DFT (r2SCAN) gives a MgCuP(11-20) slab [P6$_{3}$mc] (film thickness 9.9 Å) (remark: doubtful: the cells may differ in a second way, such as a distortion that only some of them made, so their differences needn't come from the stated change) a CBM depth below vacuum of 3.09 eV.